Computed values

1. a-Al₁₈.₁₈O₆₃.₆₄Zr₁₈.₁₈, electrons trapped by the film itself, averaged over sites: r2SCAN meta-GGA (remark: the same calculation in HSE06 failed its lab check; a learned potential made the glass) trap level Et − Ev (0/-1) 3.83 eV, trap level Et − Ev (-1/-2) 4.07 eV, trap level Et − Ev (0/-2) 3.95 eV
2. a-C₀.₅₁H₀.₄₉ (density 1.513 g/cm³): r2SCAN+rVV10 (remark: a learned potential made the glass; this method failed its lab check; its conductivities tend to be low) thermal conductivity (Allen-Feldman, 600 K) 0.904 W/(m·K)
3. a-ZnO-ZrO₂-Ga₂O₃ (molar ratio 67.4:29:3.6): r2SCAN+rVV10 (remark: a learned potential made the glass) mean Born effective charge (BEC) on gallium atoms 3.03 e, mean Born effective charge (BEC) on oxygen atoms -2.29 e, mean Born effective charge (BEC) on zinc atoms 2.16 e, mean Born effective charge (BEC) on zirconium atoms 4.98 e
4. Co₄₃Cu₁₄.₂Nb₁₄.₂Ti₁₄.₂Zr₁₄.₂ metallic glass: r2SCAN meta-GGA (remark: a learned potential made the glass; this method failed its lab check) lattice component of the thermal conductivity at 300 K 0.74 W/(m·K)
5. a-Al₂₅Hf₁₂.₅O₆₂.₅, Mg_Al center, averaged over sites: HSE06 hybrid DFT (remark: this method failed its lab check; a learned potential made the glass) trap level Et − Ev (0/-1) 1.02 eV, trap depth Ec − Et (0/-1) 4.71 eV
6. a-Ta₂O₅-MgO-Al₂O₃ (molar ratio 62.2:31.9:5.9): r2SCAN+rVV10 (remark: a learned potential made the glass) electronic dielectric constant 4.01, static permittivity εs 17.8
7. amorphous HfO₂/Al₂O₃-doped ZrO₂ (10.4 mol% HfO₂ and 3.6 mol% Al₂O₃): r2SCAN+rVV10 (remark: a learned potential made the glass; this method failed its lab check; its conductivities tend to be low) thermal conductivity (Allen-Feldman, 600 K) 1.19 W/(m·K)
8. a-Ge₃₃.₃₃O₆₆.₆₇, S_O center: HSE06 hybrid DFT (remark: this method missed its lab check; a learned potential made the glass) standard deviation of the site distribution of vertical levels for the +1 to 0 transition, referenced to the valence band top 0.35 eV, standard deviation of the site distribution of vertical levels for the 0 to +1 transition, referenced to the valence band top 0.24 eV, standard deviation of the site distribution of vertical levels for the -1 to 0 transition, referenced to the valence band top 0.37 eV
9. amorphous Si80Y15Al5 oxynitride with 23% N: r2SCAN meta-GGA (remark: a learned potential made the glass) energy of formation (E_form) -2.555 eV/atom
10. amorphous Hf64Zr24Mg12 oxide: r2SCAN+rVV10 (remark: a learned potential made the glass) density 8.00 g cm⁻³
11. a-B₂O₃-Al₂O₃-SiO₂ (molar ratio 58.3:15.7:26.1): r2SCAN with HSE06's shift (remark: a learned potential made the glass) computed optical band gap (Tauc) 7.495 eV, refractive index (633 nm) 1.504
12. a-S₅₀Te₃₇Ge₁₃: r2SCAN+rVV10 (remark: a learned potential made the glass) phonon heat capacity Cv(500 K) in the harmonic approximation 0.332 kJ/(kg K), phonon heat capacity Cv(600 K) in the harmonic approximation 0.336 kJ/(kg K)
13. amorphous Ge23Se53S24: r2SCAN+rVV10 (remark: a learned potential made the glass) mean Born effective charge (BEC) on germanium atoms 2.43 e, mean Born effective charge (BEC) on sulfur atoms -1.13 e, mean Born effective charge (BEC) on selenium atoms -0.53 e
14. amorphous GeO₂-doped TiO₂ (9 mol% GeO₂): r2SCAN+rVV10 (remark: a learned potential made the glass) density 3.973 g cm⁻³, Young modulus 119.069 GPa, average cation coordination number 5.551, average bond distance 1.926 Å, formation energy relative to the pure elements -3.141 eV/atom
15. amorphous Al₂O₃-doped SiO₂ (3.1 mol% Al₂O₃): r2SCAN+rVV10 (remark: a learned potential made the glass; the cells have voids) phonon heat capacity Cv(500 K) in the harmonic approximation 0.972 kJ/(kg K), phonon heat capacity Cv(600 K) in the harmonic approximation 1.04 kJ/(kg K)
16. amorphous In62Sn38 oxide: r2SCAN+rVV10 (remark: a learned potential made the glass) mean Born effective charge (BEC) on indium atoms 3.33 e, mean Born effective charge (BEC) on oxygen atoms -2.13 e, mean Born effective charge (BEC) on tin atoms 4.03 e